Computed values

As1 Br3 Cd3 (space group Pm)
functional: DFT (r2SCAN)
remark: doubtful: two programs disagree under PBEsol
angle β between the conventional lattice vectors a and c: 93.75 °